Simulation summary

Task: estimate the r²SCAN result for the Ru(0001)/RhAl(110) contact with hcp Ru below and CsCl-type RhAl above (bottom-up, matched 15:8 in-plane cells, ≤ 1.9% lattice strain, aligned close-packed directions) (remark: this method missed its lab check; an idealized interface).
Answer: work of adhesion between lower Ru and upper RhAl 4.01 J/m2

Q: What does r²SCAN give for the C54 TiSi2(001) / 7 atomic planes of N-terminated rock-salt TaN(111) / C54 TiSi2(001) junction (stack read upward, surface cells matched 3:7:3, imposed strain up to 0.4%, close-packed-row misorientation 18° at the first interface and 18° at the second, lattice constants increasing from a to c) (remark: this method missed its lab check; an idealized interface; it has moments that may be an artifact)?
A: The adhesion work between TaN and the top TiSi$_{2}$ is 1.36 J/m2.

Task: estimate the GGA-PBEsol result for the HCP Os (0001)/BCC Mo (110) heterostructure (bottom-to-top order, 15:14 surface-cell match, maximum strain 0.7%, 11° twist between close-packed rows of successive crystals) (remark: the same calculation in r2SCAN missed its lab check; an idealized interface).
Answer: work of adhesion between lower Os and upper Mo 5.46 J/m2

Task: estimate the GGA-PBEsol result for the coincidence interface of Mo(110) with Al-terminated α-Al2O3(0001) (matched at 11:4 surface cells, rotated by 7.1°, Al2O3 strained by 2.4% and -3.9%) (remark: the same calculation in r2SCAN missed its lab check; an idealized interface; the partner is strained, as a thick film wouldn't be).
Answer: W$_{adh}$ 1.62 J/m2 and W$_{sep}$ for adhesive failure, both faces keeping their interfacial atoms 2.32 J/m2

Task: estimate the vdW-DF-cx result for the Si-terminated fluorite CoSi2(111) / one sheet of graphene / Si-terminated fluorite CoSi2(111) junction (listed from the bottom up, matched at 3:7:3 surface cells, each crystal's close-packed rows turned from the last one's by 11° then 11°, the two leads aligned, taking the sheet's zigzag rows) (remark: the same calculation in r2SCAN missed its lab check; an idealized interface).
Answer: work of adhesion (between the graphene and the upper CoSi2) 0.39 J/m²

Q: What does r²SCAN give for the fcc Ir(111)/bcc W(110)/fcc Ir(111) trilayer with a spacer 4 atomic planes thick (stacking sequence from the bottom, 15:14:15 surface-cell match, coherency strain at most 1.8%, relative azimuthal rotation of close-packed rows between neighbours 11° then 11°, untwinned leads of identical orientation) (remark: this method missed its lab check; an idealized interface)?
A: The adhesion energy per unit area between the W and the upper Ir is 5.50 J/m2.

Task: estimate the RPBE result for the Si-terminated fluorite NiSi2(111) / 4 atomic planes of bcc Ta(110) / Si-terminated fluorite NiSi2(111) junction (listed from the bottom up, matched at 5:8:5 surface cells, strained by up to 1.2%, each crystal's close-packed rows turned from the last one's by 25° then 25°, the two leads aligned) (remark: the same calculation in r2SCAN missed its lab check; an idealized interface).
Answer: work of adhesion of the interface between Ta and the upper NiSi$_{2}$ 2.79 J/m2

Q: What does r²SCAN give for the coincidence interface of Cu(111) with Ta-terminated trigonal Ta2N(0001) (commensurate 13:9 interface supercell, rotated 13.9°, Ta$_{2}$N strained -1.2%/-1.2%) (remark: this method missed its lab check; an idealized interface)?
A: The W$_{adh}$ is 3.96 J/m2.

Q: What does GGA-PBEsol give for the fcc Cu(111) / D022 Al3Ti(112) junction (listed from the bottom up, matched at 15:3 surface cells, strained by up to 2.2%, each crystal's close-packed rows turned from the last one's by 11°) (remark: the same calculation in r2SCAN missed its lab check; an idealized interface)?
A: The work of adhesion between lower Cu and upper Al$_{3}$Ti is 2.97 J/m2.

Q: What does GGA-PBEsol give for the hcp Ru(0001) / 6 atomic planes of Ta-terminated anti-CdI2-type Ta2N(0001) / hcp Ru(0001) junction (listed from the bottom up, matched at 9:7:9 surface cells, strained by up to 0.2%, each crystal's close-packed rows turned from the last one's by 19° then 19°) (remark: the same calculation in r2SCAN missed its lab check; an idealized interface)?
A: The thermodynamic work of adhesion, upper ruthenium on Ta$_{2}$N is 5.74 J/m2.

Task: estimate the r²SCAN result for the coincidence interface of tetragonal MoSi2(110) with Ru(0001) (matched at 7:19 surface cells, rotated by 4.2°, Ru strained by 1.6% and 1.3%) (remark: this method missed its lab check; an idealized interface).
Answer: W$_{adh}$ 4.24 J/m2

Task: estimate the GGA-PBEsol result for the bcc Mo(110) / Pnma Rh2Si(010) junction (bottom-to-top order, 6:1 surface-cell match, maximum strain 2.4%, 5° twist between close-packed rows of successive crystals) (remark: the same calculation in r2SCAN missed its lab check; an idealized interface).
Answer: work of adhesion between lower Mo and upper Rh$_{2}$Si 5.01 J/m2

Task: estimate the GGA-PBEsol result for the L12 Al3Sc(111) / 7 atomic planes of N-terminated rock-salt TiN(111) / L12 Al3Sc(111) junction (stack order bottom-up, domain matching of 1:4:1 surface cells, strains within 2.3%, close-packed directions coincident, electrodes aligned) (remark: the same calculation in r2SCAN missed its lab check; an idealized interface).
Answer: adhesion work between TiN and the top Al$_{3}$Sc 5.09 J/m2

Q: What does r²SCAN give for the fcc Cu(111) / L12 Al3Zr(111) junction (bottom-to-top order, 16:3 surface-cell match, maximum strain 0.5%, 30° twist between close-packed rows of successive crystals) (remark: this method missed its lab check; an idealized interface)?
A: The work of adhesion between lower Cu and upper Al$_{3}$Zr is 2.46 J/m2.

Q: What does r²SCAN give for the Cu(111) (fcc)/NiAl(110) (CsCl-type) contact (bottom-to-top order, 16:8 surface-cell match, maximum strain 2.6%, 10° twist between close-packed rows of successive crystals) (remark: this method missed its lab check; an idealized interface)?
A: The work of adhesion between lower Cu and upper NiAl is 2.75 J/m2.

Q: What does GGA-PBEsol give for the hcp Ru(0001) / Mo-terminated A15 Mo3Al(001) junction (bottom-to-top order, 15:4 surface-cell match, maximum strain 1.7%, 14° twist between close-packed rows of successive crystals) (remark: the same calculation in r2SCAN missed its lab check; an idealized interface; a lower structure may exist)?
A: The work of adhesion between lower Ru and upper Mo$_{3}$Al is 5.12 J/m2.